Calculated properties

- La3Rh2Sn4 [C2/m]: DFT-r2SCAN mean La Bader volume 24.2 Å3, mean Rh Bader volume 22.6 Å3, mean Sn Bader volume 29.6 Å3
- GaBa3Se4Cl [Pnma]: r2SCAN+rVV10 mean Ba Bader volume 27.6 Å3, mean Ga Bader volume 13.0 Å3, mean Se Bader volume 36.0 Å3, mean Cl Bader volume 33.6 Å3
- NbYSrRaO6 [C2/c]: DFT-r2SCAN mean Ra Bader volume 24.6 Å3, mean Sr Bader volume 17.6 Å3, mean Y Bader volume 12.0 Å3, mean Nb Bader volume 8.8 Å3, mean O Bader volume 14.3 Å3
- CuRh5Mg2Si2 [P4/mbm]: DFT-r2SCAN mean Mg Bader volume 5.7 Å3, mean Rh Bader volume 20.2 Å3, mean Cu Bader volume 11.8 Å3, mean Si Bader volume 9.5 Å3
- Cs4AtBr3 [Cmmm]: r2SCAN+rVV10 mean Cs Bader volume 41.6 Å3, mean At Bader volume 66.4 Å3, mean Br Bader volume 49.9 Å3
- Pd12Ba2As7 [P-3]: DFT-r2SCAN mean Ba Bader volume 23.3 Å3, mean Pd Bader volume 17.5 Å3, mean As Bader volume 17.4 Å3
- CaPaMo2O8 [I-4]: r2SCAN+U mean Ca Bader volume 10.7 Å3, mean Pa Bader volume 14.9 Å3, mean Mo Bader volume 10.9 Å3, mean O Bader volume 12.5 Å3
- YBaTe2F [P4/mmm]: r2SCAN+rVV10 mean Ba Bader volume 30.3 Å3, mean Y Bader volume 14.6 Å3, mean Te Bader volume 47.9 Å3, mean F Bader volume 16.6 Å3
- NaLiPu2Se4 [Cmcm]: r2SCAN+rVV10 mean Na Bader volume 11.2 Å3, mean Li Bader volume 3.5 Å3, mean Pu Bader volume 21.5 Å3, mean Se Bader volume 37.9 Å3
- PdLaP [P-6m2]: DFT-r2SCAN mean La Bader volume 20.9 Å3, mean Pd Bader volume 20.8 Å3, mean P Bader volume 21.8 Å3
- Sn2Au6Si [P2_1/c]: DFT-r2SCAN mean Au Bader volume 21.5 Å3, mean Sn Bader volume 20.8 Å3, mean Si Bader volume 11.2 Å3
- NiZr5Sb9 [P4/n]: DFT-r2SCAN mean Zr Bader volume 15.6 Å3, mean Ni Bader volume 15.7 Å3, mean Sb Bader volume 28.1 Å3
- K2Fe(SO4)2·2H2O [P-1]: r2SCAN+U mean K Bader volume 19.4 Å3, mean Fe Bader volume 9.7 Å3, mean H Bader volume 1.9 Å3, mean S Bader volume 3.6 Å3, mean O Bader volume 16.0 Å3
- BaGa2SiSe6 [P1]: r2SCAN+rVV10 mean Ba Bader volume 29.4 Å3, mean Ga Bader volume 14.2 Å3, mean Si Bader volume 8.2 Å3, mean Se Bader volume 32.6 Å3
- ZrPd6Ag [P4/mmm]: DFT-r2SCAN mean Zr Bader volume 12.3 Å3, mean Pd Bader volume 16.4 Å3, mean Ag Bader volume 15.2 Å3
- HfMg [Pmmn]: DFT-r2SCAN mean Mg Bader volume 12.8 Å3, mean Hf Bader volume 30.8 Å3
- La3TlRb4O8 [R-3m]: DFT-r2SCAN mean Rb Bader volume 24.6 Å3, mean Tl Bader volume 18.4 Å3, mean La Bader volume 19.1 Å3, mean O Bader volume 16.4 Å3
- KAuPaTe3 [Cmcm]: r2SCAN+rVV10 mean K Bader volume 21.8 Å3, mean Au Bader volume 26.2 Å3, mean Pa Bader volume 22.7 Å3, mean Te Bader volume 41.2 Å3
- ScMg4Ag [P4/mmm]: DFT-r2SCAN mean Sc Bader volume 19.2 Å3, mean Mg Bader volume 17.8 Å3, mean Ag Bader volume 37.1 Å3
- Pt12Fe3Mn [P4/mmm]: DFT-r2SCAN mean Mn Bader volume 9.6 Å3, mean Fe Bader volume 9.5 Å3, mean Pt Bader volume 16.5 Å3
- Zr2TiAg [P4/mmm]: DFT-r2SCAN mean Zr Bader volume 20.7 Å3, mean Ti Bader volume 15.8 Å3, mean Ag Bader volume 23.2 Å3
- Al2Zn2MgBa [P-3m1]: DFT-r2SCAN mean Ba Bader volume 29.9 Å3, mean Mg Bader volume 6.6 Å3, mean Zn Bader volume 28.0 Å3, mean Al Bader volume 22.3 Å3
- CoNa2H5 [P4/mmm]: DFT-r2SCAN mean Na Bader volume 9.3 Å3, mean Co Bader volume 11.3 Å3, mean H Bader volume 9.9 Å3
- AlGd2SiI2 [P3m1]: r2SCAN+rVV10 mean Gd Bader volume 19.1 Å3, mean Al Bader volume 13.6 Å3, mean Si Bader volume 31.2 Å3, mean I Bader volume 44.7 Å3